First-principles data

compound	symmetry	case	method	remark	result
Ge<sub>4</sub>NiPd<sub>2</sub>Pt	Pm	-	PET-OMat-S (machine-learned potential)	-	lowest optical-branch frequency at the BZ center (negative for an imaginary mode) 71.00 cm⁻¹
CdZnTe2	R3m	-2.25% biaxial strain in the (0001) plane	MACE-MPA-0 (machine-learned potential)	-	E(ε) − E(0) 8.280 meV/atom; mean in-plane stress (negative in compression) -1.831 GPa
Cd<sub>3</sub>O<sub>10</sub>Te<sub>3</sub>	P2<sub>1</sub>	-	MACE-MPA-0+D3(BJ) (machine-learned potential)	without LO-TO splitting	highest-frequency Γ mode without LO–TO splitting 739 cm⁻¹
P<sub>2</sub>SSeTh<sub>2</sub>	P2<sub>1</sub>/m	under an applied pressure of 4 GPa	optB86b-vdW	-	DOS within ~0.4 eV of E<sub>F</sub> 0.273 states/eV per atom